Simulation summary

PET-MAD-S 1.6 (machine-learned potential) run on Al2Cu7Ga2 (P-6m2), uniaxially strained by +2% along [1-100] finished: volume = 13.2 Å³/atom
DFT-r2SCAN run on ordered Ge0.25Si0.75 (P2/m), under biaxial strain of -2.4% in the (100) plane, other dimensions fixed finished: lowest optical phonon at the zone centre (negative if imaginary) = 83.97 cm⁻¹